Computed values

We ran revTPSS on Zn₂CdNi [No. 123] (remark: doubtful) and found that its mean Fermi velocity is 6.728 10⁵ m/s.

We ran MACE-MPA-0 (machine-learned potential) on FeCoNi2 [Pmm2] (-0.5% uniaxial strain along [001]) and found that its volume is 11.2 Å³/atom.

We ran r²SCAN on moganite (SiO₂) [No. 15] (+2% uniaxial strain along [001], other dimensions held) and found that its mean distance to the nearest neighbour is 1.612 Å, its shortest distance from Si to its first shell of neighbours is 1.611 Å and its longest distance from Si to its first shell of neighbours is 1.622 Å.

When Hf₂S₃Te [No. 156] is calculated with PBEsol (remark: doubtful: it includes the strain energy of another functional's geometry), the energy of formation is -1.20 eV/atom.

When GeSc₂Se₂Te₂ [No. 44] is calculated with SevenNet-l3i5 (machine-learned potential), the lowest optical phonon at the zone centre (negative if imaginary) is -95.54 cm⁻¹.

When θ-Al2O3 [C2/m] (+4.5% uniaxial strain along [010], other dimensions held) is calculated with PBE (remark: doubtful), the hole mass (harmonic mean over directions) is 6.914 m_e.

When Al₂GaInO₆ [No. 146] is calculated with MACE-MPA-0 (machine-learned potential), the energy of formation is -2.47 eV/atom.

We ran revPBE on a sheet of GeBi2Te4 (+6% biaxial strain in its plane) and found that its energy relative to the unstrained cell is 43.37 meV/atom and its mean in-plane stress, positive in tension is 4.321 N/m.

We ran r²SCAN on L12 ScAl3 [Pm-3m] and found that its volume is 17.1 Å³/atom.

When TiSnBa₂O₆ [No. 99] is calculated with HSEsol, the theoretical band gap is 3.57 eV.

We ran LDA on a freestanding sheet of MoHfNb₂S₄Se₄ and found that its electron affinity is 5.87 eV.

We ran PBEsol on HfZrO4 [R-3m] and found that its energy of formation is -3.57 eV/atom.